Formula & Case & Theory & Remark & Result \\
\hline
amorphous HfO2 with 6.7 OH per nm² & reaction Hf(NMe2)4 → HfC8H24N4(H)* (in which the surface's O-H bond parts, with what it took from the surface in brackets; Hf(NMe2)4 = tetrakis(dimethylamido)hafnium) at a full inhibitor layer of benzotriazole (bound by benzotriazole + OH* → C6H4N3* + H2O; 4.2 per nm²), 1.19 nm² cell, gas at 10 Pa & transition-state theory on ωB97M-V//r2SCAN+rVV10 & not checked against measurements; one patch of a glass that a learned potential made; the inhibitors move aside, over an unknown barrier; with estimated vibrations & E$_a$(from adsorbed state, 250 °C) in the Arrhenius rate law 2.21 eV; base-10 logarithm of the unimolecular rate constant from the adsorbed state in s⁻¹ at 250 °C -11.4; log10 of the reactive uptake coefficient at 250 °C -22.1 \\
pristine (100) surface of TiN & reaction Mo(CO)6 → Mo(CO)5* + CO* at a full inhibitor layer of aniline (bound by aniline → C6H6N* + ½ H2; 4.5 per nm²), 1.78 nm² cell, gas at 10 Pa & transition-state theory on r2SCAN+rVV10 & not checked against measurements; from a constrained structure, not a true saddle; the final products' energy is unknown; the inhibitors move aside, over an unknown barrier; with estimated vibrations & log10 of the net rate per site in s⁻¹ at 150 °C, for this reaction in the absence of competing ones -46.9; log10 of the net rate per site in s⁻¹ at 250 °C, for this reaction in the absence of competing ones -38.3; log10 of the net rate per site in s⁻¹ at 350 °C, for this reaction in the absence of competing ones -32.5 \\
clean (110) facet of W & reaction [C3H5O]* + MoCl5 → Cl* + [C3H5O]MoCl4 at a full inhibitor layer of acetone (bound by acetone → C3H5O* + ½ H2; 4.7 per nm²), 1.48 nm² cell & r2SCAN+rVV10 & not checked against measurements; the top may be a constrained point on the way into the layer & transition-state energy referenced to the reactants at infinite separation -0.77 eV \\
methylated amorphous SiO2 (a model of SiOCH), with 2.8 Si-CH3 and 1.4 OH per nm² & reaction O-H* + SiH(NMe2)3 → O-SiH(NMe2)2* + HNMe2 (SiH(NMe2)3 = tris(dimethylamino)silane) at a full inhibitor layer of (dimethylamino)trimethylsilane (bound by SiMe3(NMe2) + H* → SiC3H9* + C2H7N; 0.7 per nm²), 1.45 nm² cell, gas at 10 Pa & transition-state theory on ωB97M-V//r2SCAN+rVV10 & not checked against measurements; one patch of a glass that a learned potential made; the slab may have a lower form; with estimated vibrations & log10 of the net rate per site in s⁻¹ at 150 °C, for this reaction in the absence of competing ones -18.5; log10 of the net rate per site in s⁻¹ at 250 °C, for this reaction in the absence of competing ones -15.5; log10 of the net rate per site in s⁻¹ at 350 °C, for this reaction in the absence of competing ones -13.6 \\